Computed values

compound & case & method & remark & energy relative to the polar Pca21 film [meV per formula unit] \\
\hline
polar orthorhombic HfO$_{2}$ (space group 29) with cation-site Sc at 6.25% and compensating O vacancies on 1.56% of the O sublattice & in-plane lattice fixed to the polar phase's (001) plane at -3% biaxial strain, most stable orientation of this phase, one Hf$_{30}$Sc$_{2}$O$_{63}$ special quasirandom structure & DFT (PBEsol) & not checked against measurements & -61.2 \\
Sc-doped tetragonal (P42/nmc) ZrO$_{2}$ with Sc on 6.25% of cation sites and compensating vacancies on 1.56% of O sites & in-plane lattice fixed to the polar phase's (111) plane at +1% biaxial strain, most stable orientation of this phase, one Zr$_{30}$Sc$_{2}$O$_{63}$ special quasirandom structure & HSE06 on r²SCAN+rVV10 geometries & the same calculation in r2SCAN+rVV10 missed its lab check & 17.8 \\
antipolar Pbca-ZrO$_{2}$ with 3.12% of the host cations replaced by barium and 1.56% of the oxygen sites left vacant to compensate & in-plane lattice fixed to the polar phase's (111) plane at -1% biaxial strain, most stable orientation of this phase, one Zr$_{31}$BaO$_{63}$ special quasirandom structure & DFT (PBEsol) & not checked against measurements & -16.8 \\
tetragonal (P42/nmc) HfO$_{2}$ doped with 6.25 at.% Ce (cation basis) & in-plane lattice fixed to the polar phase's (111) plane at +1% biaxial strain, most stable orientation of this phase, one Hf$_{30}$Ce$_{2}$O$_{64}$ special quasirandom structure & HSE06 on r²SCAN+rVV10 geometries & the same calculation in r2SCAN+rVV10 missed its lab check; the tetragonal cell is distorted, and is tetragonal only on average & 59.4 \\
polar orthorhombic (Pca21) HfO$_{2}$ & epitaxially strained to the (011) plane of the polar phase at -3% biaxial strain, in its own lowest-energy orientation & DFT (PBEsol) & not checked against measurements & 0.0 \\
tetragonal (P42/nmc) ZrO$_{2}$ doped with 6.25 at.% Ce (cation basis) & in-plane lattice fixed to the polar phase's (001) plane at 0% biaxial strain, most stable orientation of this phase, one Zr$_{30}$Ce$_{2}$O$_{64}$ special quasirandom structure & DFT (LDA) & the same calculation in r2SCAN+rVV10 missed its lab check & 9.4 \\
tetragonal (P42/nmc) HfO2 with Sr on 3.12% of the cation sites and compensating vacancies on 1.56% of the O sites & clamped to the polar phase's (111) plane at +3% biaxial strain, in its own lowest orientation, one quasi-random Hf31SrO63 cell & HSE06 on r²SCAN+rVV10 geometries & the same calculation in r2SCAN+rVV10 missed its lab check; the tetragonal cell is distorted, and is tetragonal only on average & 15.4 \\
tetragonal (P42/nmc) Hf0.5Zr0.5O2 with Si on 6.25% of the cation sites & clamped to the polar phase's (111) plane at 0% biaxial strain, in its own lowest orientation, one quasi-random Hf15Zr15Si2O64 cell & DFT (LDA) & the same calculation in r2SCAN+rVV10 missed its lab check; the tetragonal cell is distorted, and is tetragonal only on average & -22.2 \\